formula, symmetry, system, functional, calculated bandgap energy [eV]
triclinic LiSe, No. 2, -, GLLB-SC, 1.70
monoclinic Ga3AlIn2As4P2, No. 8, -, DD-r2SCANH+SOC, 0.95
Ni3C, R-3c, +1% uniaxial strain along [11-20], HSEsol, 0.00
hexagonal PdTiSi, No. 186, -, HSEsol, 0.00